Simulation summary

At the r2SCAN+rVV10 level, CaGeO₃ with the ilmenite structure (stress-free, space group R-3) (remark: not checked against measurements; the ilmenite-type cell's phonons weren't tested) shows a length of the shortest cell axis of 5.142 Å, an intermediate unit-cell length of 5.142 Å, a length of the longest unit-cell vector of 15.066 Å, a formula unit volume Vfu of 57.49 Å3 and a maximum deviation of the atoms from their ideal crystallographic positions of 0.15 Å.

According to r2SCAN+rVV10, anatase TiO2 with 1 La for Ti and 1 F for O in 8 formula units (lowest arrangement found, stress-free, space group Cm) (remark: not checked against measurements) has a length of the shortest cell axis of 3.770 Å, an intermediate unit-cell length of 3.776 Å, a length of the longest unit-cell vector of 10.361 Å, a formula unit volume Vfu of 36.87 Å3 and a maximum deviation of the atoms from their ideal crystallographic positions of 0.85 Å.